| compound | space group | theory | theoretical direct band gap [eV] |
|---|---|---|---|
| Li4GeO4 (lithium orthogermanate) | P-421c | hybrid DFT (HSE06) | 5.90 |